Calculated properties

According to DFT (r2SCAN), Y2ScGa9 (No. 123) has an absorption of a small sphere in water (400 to 700 nm) of 9.9 μm²/μm³ and an absorption of a small sphere in water (700 to 1350 nm) of 3.7 μm²/μm³.
At the DFT (r2SCAN) level, Pd3Cu2Zn (No. 164) shows a nearest neighbours (Pd–Cu) of 2.57 Å and a nearest neighbours (Pd–Zn) of 2.59 Å.
According to DFT (r2SCAN), BaMn3Ge2 (No. 194) has a magnetisation of 0.33 T and a spin polarisation at Fermi level of 13 %.
According to r²SCAN+rVV10, NpO2Br (No. 11) has an electrons per atom (filled shells, Br 4p) of 5.2 and a band centre from the valence band top (filled shells, Br 4p) of -1.45 eV.
According to DFT (r2SCAN), La2Pd2In (P4/mbm) has an elastic constant (C11) of 100 GPa, an elastic constant (C12) of 59.7 GPa, an elastic constant (C13) of 63.2 GPa, an elastic constant (C33) of 106 GPa, an elastic constant (C44) of 34.7 GPa and an elastic constant (C66) of 33.1 GPa.
According to hybrid DFT (HSE06), Rb7K5O6 (No. 38) has a calculated band gap of 1.81 eV.
According to DFT (r2SCAN), BaMg4In8 (No. 139) has a quadrupole coupling size (Mg) of 1.37 MHz and a highest NQR line (Mg) of 0.404 MHz.
At the DFT (r2SCAN) level, SrZr3N4 (R-3m) shows a shear modulus of 141 GPa, a Young's modulus of 344 GPa, a Poisson ratio of 0.22, a density of 6.55 g/cm³, a hydrostatic bulk modulus of 205 GPa and a universal anisotropy index of 0.06.
According to r²SCAN+rVV10, BaSrSb4 (Pm) has an interband ε2 (0.5 eV) of 11, an interband ε2 (0.75 eV) of 8.1, an interband ε2 (1 eV) of 9.3, an interband ε2 (1.25 eV) of 18, an interband ε2 (1.5 eV) of 17 and an interband ε2 (2 eV) of 14.
According to r²SCAN+U, Ra2CeUO6 (No. 225) has a mean electron mass of 3.40 electron masses.
At the DFT (r2SCAN) level, Ag5Al3 (P-1) shows a mean Bader basin volume (Ag) of 19.0 Å³ and a mean Bader basin volume (Al) of 12.2 Å³.
According to DFT (r2SCAN), Sc2Ga (No. 194) has a magnetisation of 0.17 T and a spin polarisation at Fermi level of 77 %.
According to r²SCAN shifted to the HSE06 gap, Sr2P4O12·6H2O (No. 2) has a refractive index at 589 nm (nearly perpendicular to the bc plane) of 1.54, a refractive index at 589 nm (at 7° from c) of 1.54 and a refractive index at 589 nm (at 15° from b) of 1.56.
At the r²SCAN+U level, BaCo(SeO3)2 (No. 62) shows an elastic constant (C11) of 85.0 GPa, an elastic constant (C12) of 57.5 GPa, an elastic constant (C13) of 36.3 GPa, an elastic constant (C22) of 162 GPa, an elastic constant (C23) of 37.6 GPa and an elastic constant (C33) of 56.3 GPa.
According to DFT (r2SCAN), Mg2VSbO6 (No. 146) has a mean spins with what they induce (V) of 2 μB.
At the r²SCAN+rVV10 level, Rb3Cr2NpSe6 (No. 12) shows a sizes of spin moments (with spin-orbit coupling, Cr) of 3.11 μB, a sizes of spin moments (with spin-orbit coupling, Np) of 3.43 μB and a net spin moment (with spin-orbit coupling) of 9.87 μB per formula unit.
According to DFT (r2SCAN), Sc2V3Ge4 (No. 62) has a mean Bader basin volume (Sc) of 11.1 Å³, a mean Bader basin volume (V) of 11.7 Å³ and a mean Bader basin volume (Ge) of 21.7 Å³.
At the hybrid DFT (HSE06) level, HfO2 (C2/m) shows a calculated band gap of 6.59 eV. In the lab, HfO2 (phase not stated) shows a band gap of 5.9 eV.
According to DFT (r2SCAN), K2MgRuH6 (P-3m1) has a mean electron mass of 0.96 electron masses.
According to r²SCAN+rVV10 shifted to the HSE06 gap, Pb3Pa2Se8 (No. 12) has a calculated onset above band gap of 0.47 eV, an onset of direct absorption at 10 per μm of 2.50 eV, a direct absorption at 589 nm of 1.9 per μm and an efficiency of an ideal solar cell 0.5 μm thick by direct absorption of 17.2 %.
According to DFT (r2SCAN), SrCuGa2Si (No. 44) has a wavelength (dip in reflectance) of 680 nm and a reflectance (dip in reflectance) of 46 %.
According to DFT (r2SCAN), Zr3Pd (No. 63) has an electrons per atom (filled shells, Zr 4d) of 3.0, a band centre from the Fermi level (filled shells, Zr 4d) of -1.53 eV, an electrons per atom (filled shells, Pd 4d) of 9.1 and a band centre from the Fermi level (filled shells, Pd 4d) of -4.15 eV.
At the DFT (r2SCAN) level, Ba8AgAu2N (Cmmm) shows an electrons per atom (filled shells, N 2p) of 4.8 and a band centre from the Fermi level (filled shells, N 2p) of -1.96 eV.
According to DFT (r2SCAN), TiTaRhIr (I-4m2) has a mean interband ε2 from 800 to 2500 nm of 23.
At the r²SCAN+rVV10 level, LiYbBi (No. 62) shows an interband ε2 (3 eV) of 21 and an interband ε2 (5 eV) of 7.9.
At the r²SCAN+rVV10 level, BaSr2ThSe7 (No. 44) shows an electrons per atom (filled shells, Ba 5p) of 6.0, a band centre from the valence band top (filled shells, Ba 5p) of -12.03 eV, an electrons per atom (filled shells, Th 6d) of 2.4, an electrons per atom (filled shells, Th 5f) of 0.7, a band centre from the valence band top (filled shells, Th 5f) of -1.09 eV and an electrons per atom (filled shells, Se 4p) of 4.8.
At the DFT (r2SCAN) level, CaMnCoC2 (No. 119) shows a largest spin moment within a sphere of 1.75 μB.
According to DFT (r2SCAN), EuSc(BO3)2 (No. 148) has an other spins edge below the valence band top of 0.47 eV and an other spins edge above the conduction band bottom of 3.89 eV.
At the r²SCAN+rVV10 level, Cs2CuRuCl6 (P-3m1) shows a magnetisation of 0.045 T and a spin polarisation at Fermi level of -100 %.
According to DFT (r2SCAN), SrRh3Si2 (No. 191) has a permittivity at 633 nm (ε1) of -3.9 and a permittivity at 633 nm (ε2) of 15.
According to r²SCAN+rVV10, Sr2OI2 (Ibam) has an electron mass (along c) of 0.41 m_e, an electron mass (along b) of 0.43 m_e and an electron mass (along a) of 0.84 m_e.
At the r²SCAN+rVV10 level, Mg3Te2Se (Cc) shows an elastic constant (C46) of -6.0 GPa.